Br2ClRb3 in P-3m1, #164 by MACE-MPA-0 (machine-learned potential) -> Hill shear modulus 6.67 GPa, aggregate Young's modulus Y (VRH) 16.99 GPa, elastic modulus C11 21.08 GPa, elastic modulus C12 7.21 GPa, elastic modulus C13 9.59 GPa, elastic modulus C33 17.58 GPa
BaAu2O4 in I41/a, -1.2% uniaxial strain along [001] by r2SCAN+D3(BJ)-ATM (remark: without LO-TO splitting) -> highest optical phonon frequency at Γ 638 cm⁻¹
B2Mo2Pt in Immm, #71 by HSE (remark: doubtful: it includes the strain energy of another functional's geometry) -> ΔE_f -0.41 eV/atom
Bi3ScSe3Te3 in R3m, #160 by PET-MAD-S 1.6+D3(BJ) (machine-learned potential) -> incompressibility 34 GPa